DFT results

bare W(110) against amorphous Si3N4 having 4.3 NH2 and 4.3 NH sites per nm², initial uptake of tetrakis(dimethylamido)hafnium after the inhibitor iodoethane (100 Pa; a full layer wherever it stays), precursor at 10 Pa | transition-state theory on rev-vdW-DF2//r2SCAN+rVV10 (no better than guessing on published processes) (remark: this method missed its lab check on sticking probabilities; first steps on ideal surfaces, not a film's selectivity; one patch of a glass that a learned potential made; the limits are for a further step that takes 1 s or no time; the slab has a lower form; this approach missed its lab check on selectivity; uptake on W(110) may be too high) | lower bound on log10 of the ratio of uptake rates, W(110) to Si3N4, at 150 °C: -13.1 | lower bound on log10 of the ratio of uptake rates, W(110) to Si3N4, at 250 °C: -10.7 | lower bound on log10 of the ratio of uptake rates, W(110) to Si3N4, at 350 °C: -9.0 | orders of magnitude by which uptake on W(110) is faster than on Si3N4 at 150 °C, upper limit: -11.1 | orders of magnitude by which uptake on W(110) is faster than on Si3N4 at 250 °C, upper limit: -9.0 | orders of magnitude by which uptake on W(110) is faster than on Si3N4 at 350 °C, upper limit: -7.6